{"compound": "GaAs/Al0.9375Ga0.0625As0.3125P0.6875 heterojunction, coherently strained to (001)-oriented GaAs", "method": "HSE06+SOC", "CBM of Al0.9375Ga0.0625As0.3125P0.6875 relative to GaAs [eV]": -0.192, "VBM of GaAs relative to Al0.9375Ga0.0625As0.3125P0.6875 [eV]": 0.764, "computed band gap Eg of GaAs [eV]": 1.304, "computed band gap Eg of Al0.9375Ga0.0625As0.3125P0.6875 [eV]": 1.877}
{"compound": "amorphous Ga0.9In0.1O1.5/Si", "method": "dielectric-dependent PBE0", "remark": "a learned potential made the glass; this method failed its lab check", "computed dielectric film band gap (Eg) [eV]": 4.327}
{"compound": "bilayer with PdS2 on top of PtTeS", "method": "r²SCAN+rVV10 with HSE06 band edges", "remark": "this method failed a lab check: barrier for holes", "VBM of PtTeS relative to PdS2 [eV]": -0.073}
{"compound": "NdCuS2(110) on a SrCN2(01-12) substrate", "method": "r²SCAN+rVV10", "work of separation W_sep [J/m^2]": 0.75, "shortest interatomic distance across the interface [Å]": 2.59, "interfacial dipole [eV]": 0.98}
{"compound": "Hg0.1875Cd0.125Mg0.6875S/Al0.3125Ga0.6875As0.75Sb0.25 heterojunction, coherently strained to (110)-oriented Ge", "method": "HSE06+SOC", "VBM of Hg0.1875Cd0.125Mg0.6875S relative to Al0.3125Ga0.6875As0.75Sb0.25 [eV]": -2.267, "computed band gap Eg of Hg0.1875Cd0.125Mg0.6875S [eV]": 3.000, "computed band gap Eg of Al0.3125Ga0.6875As0.75Sb0.25 [eV]": 1.265}
{"compound": "monolayer SnSe on a TaSe2 electrode", "method": "r²SCAN+rVV10", "ideal work of separation (unrelaxed) [J/m^2]": 0.417, "out-of-plane spacing between the 2D layer and the electrode [Å]": 3.102, "work function Φ of the contact [eV]": 5.591, "sheet-induced vacuum level shift [eV]": -0.710}
{"compound": "InP(111)B grown on AlSb(111)A, fit 4", "method": "r²SCAN+rVV10", "remark": "not checked against measurements", "VBM of InP relative to AlSb [eV]": -0.63, "CBM of InP relative to AlSb [eV]": -0.84}
{"compound": "α-FeSi2 on Si(001), with segregated Au", "method": "r²SCAN with HSE06 band edges", "remark": "this method failed its lab check", "Schottky barrier to the conduction band [eV]": 0.50, "Schottky barrier to the valence band [eV]": 0.62}
{"compound": "Ti(0001)–K-terminated KMgF3(001) interface", "method": "r²SCAN+rVV10 with HSE06 band edges", "remark": "the interface didn't stay intact", "Schottky barrier to the conduction band [eV]": 2.73}
{"compound": "film of Ga on GaN(000-1)", "method": "r²SCAN with HSE06 band edges", "remark": "this method failed its lab check", "Schottky barrier to the conduction band [eV]": 1.04, "Schottky barrier to the valence band [eV]": 2.11}
{"compound": "crystalline Nb3Al–amorphous HfO2 interface, interfacial oxygen 4.5 nm⁻²", "method": "r²SCAN", "remark": "a learned potential made the glass", "Φm of the separated electrode [eV]": 4.676, "work of separation W_sep without relaxation [J/m^2]": 2.918}
{"compound": "largely disordered Zr3La–amorphous HfO2 interface, interfacial oxygen 7 nm⁻²", "method": "r²SCAN with HSE06 band edges", "remark": "a learned potential made the glass; doubtful", "Schottky barrier to the valence band [eV]": 4.689}
{"compound": "Cu(001)–C-terminated W2C(110) interface", "method": "r²SCAN+rVV10", "work of separation W_sep [J/m^2]": 2.87, "effective work of adhesion min(W_sep, 2γ_metal) [J/m^2]": 2.87, "contact angle (CA) [°]": 65, "vertical distance across the interface [Å]": 1.83}
{"compound": "bilayer VRhTe4", "method": "r²SCAN+rVV10", "layer-breathing force constant per unit area (Kz) [GPa/nm]": 77.0, "interlayer shear force constant per unit area [GPa/nm]": 22.7, "z_min(upper-layer nuclei) − z_max(lower-layer nuclei) [Å]": 2.683}
{"compound": "CaSe(100) on an InGaO3(11-20) substrate", "method": "r²SCAN+rVV10", "work of separation W_sep [J/m^2]": 1.73, "shortest interatomic distance across the interface [Å]": 2.30, "interfacial dipole [eV]": -0.32}
{"compound": "amorphous-SiO2/mostly crystalline HfO2 interface with an oxide layer of Po and Ti in a 50:50 ratio", "method": "r²SCAN with HSE06's opening", "remark": "a learned potential made the glass", "computed slab band-gap energy [eV]": 3.773}
{"compound": "film of Ba on BeTe(110)", "method": "r²SCAN", "interface energy [J/m^2]": -2.77}
{"compound": "TiAl(101)–tetragonal zirconia-structured HfO2(101) interface", "method": "r²SCAN+rVV10 with HSE06 band edges", "Schottky barrier to the conduction band [eV]": 1.83}
{"compound": "Nb2Se3(10-1) on a trigonal La2O3(0001) substrate", "method": "r²SCAN+rVV10", "shortest interatomic distance across the interface [Å]": 1.88, "interfacial dipole [eV]": 1.13}
{"compound": "monolayer InSe on a Ru(11-20) electrode", "method": "r²SCAN+rVV10 with HSE06 band edges", "remark": "the sheet didn't stay whole; this method failed a lab check: a barrier's change between two contacts, against spectra", "Schottky barrier to the conduction band [eV]": 0.987, "Schottky barrier to the valence band [eV]": 1.425}
{"compound": "Cd(0001) on hexagonal CdSe(0001)A", "method": "r²SCAN+rVV10 with HSE06 band edges", "remark": "this method failed a lab check: a barrier's change between two metals on one substrate", "Schottky barrier to the conduction band [eV]": 0.23, "Schottky barrier to the valence band [eV]": 1.23}
{"compound": "film of Gd3Si5 on Si(001), with Sc segregation", "method": "r²SCAN with HSE06 band edges", "remark": "this method failed its lab check; 4f levels left out", "Schottky barrier to the conduction band [eV]": 0.29, "Schottky barrier to the valence band [eV]": 0.83}
{"compound": "SrCN2(01-12) grown on SrCuAs(10-10)", "method": "r²SCAN+rVV10 with HSE06 band edges", "VBM of SrCN2 relative to SrCuAs [eV]": -2.60, "CBM of SrCN2 relative to SrCuAs [eV]": 1.28}
{"compound": "As(0001) on a CrB4(001) substrate", "method": "r²SCAN+rVV10", "work of separation W_sep [J/m^2]": 1.43, "shortest interatomic distance across the interface [Å]": 2.13, "CPD [eV]": -0.55}
{"compound": "InP/In0.9375Ga0.0625As0.8125P0.1875 heterojunction, coherently strained to (001)-oriented InP", "method": "HSE06+SOC", "CBM of In0.9375Ga0.0625As0.8125P0.1875 relative to InP [eV]": -0.382, "VBM of InP relative to In0.9375Ga0.0625As0.8125P0.1875 [eV]": -0.479, "computed band gap Eg of InP [eV]": 1.384, "computed band gap Eg of In0.9375Ga0.0625As0.8125P0.1875 [eV]": 0.523}
{"compound": "film of Ti2Pd on diamond(001)", "method": "r²SCAN", "interface energy [J/m^2]": 2.75}
{"compound": "LaxY1−xScO3 (x = 0.5)/AgTaO3 heterojunction, coherently strained to (001)-oriented AgTaO3", "method": "a dielectric-dependent hybrid+SOC", "remark": "this method failed a lab check: barrier for electrons", "CBM of AgTaO3 relative to La0.5Y0.5ScO3 [eV]": -2.419}
{"compound": "Ni3Ge(100) on a GaP(100) substrate", "method": "r²SCAN+rVV10", "remark": "this method failed a lab check: work of separation", "work of separation W_sep [J/m^2]": 4.13}
{"compound": "film of Lu3Si5 on InP(110)", "method": "r²SCAN with HSE06 band edges", "remark": "this method failed a lab check: a barrier's change between two contacts on one III–V crystal; this method failed a lab check: a barrier's change between two nitrides or other such compounds on Si or Ge", "Schottky barrier to the conduction band [eV]": 0.01, "Schottky barrier to the valence band [eV]": 1.33}
{"compound": "film of YIn on GaSb(110)", "method": "r²SCAN", "interface energy [J/m^2]": -0.46}
{"compound": "TbMg(110) on a MgF2(110) substrate", "method": "r²SCAN+rVV10", "remark": "this method failed a lab check: work of separation", "work of separation W_sep [J/m^2]": 0.81}
{"compound": "PbZrO3(001) grown on PtGeSe(010)", "method": "r²SCAN+rVV10 with HSE06 band edges", "VBM of PbZrO3 relative to PtGeSe [eV]": 0.17, "CBM of PbZrO3 relative to PtGeSe [eV]": 2.81}